First-principles data

In2GaYN4 in Cm was studied in PBE, where its average nearest-neighbor distance at the 4-coordinate Y site equals 2.224 Å.
Y₂GaN₃ (yttrium gallium nitride) in Cm, No. 8 was studied in PBEsol, where its average nearest-neighbor distance at the 4-coordinate Y site equals 2.243 Å.
Within PBEsol, ScYGaN₃ (scandium yttrium gallium nitride) in Cm, No. 8 is found to have an average nearest-neighbor distance at the 4-coordinate Y site of 2.226 Å.
Within PBE, YAlN₂ (yttrium aluminum nitride) in C2/m, No. 12 is found to have an average nearest-neighbor distance at the 4-coordinate Y site of 2.301 Å.
GaYN2 in Cm was studied in PBE, where its average nearest-neighbor distance at the 4-coordinate Y site equals 2.277 Å.
Within PBE, AlB₂N₄Y in Pm, No. 6 is found to have an average nearest-neighbor distance at the 4-coordinate Y site of 2.257 Å.
YGa₂AlN₄ (yttrium gallium aluminum nitride) in Pm, No. 6 was studied in PBE, where its average nearest-neighbor distance at the 4-coordinate Y site equals 2.207 Å.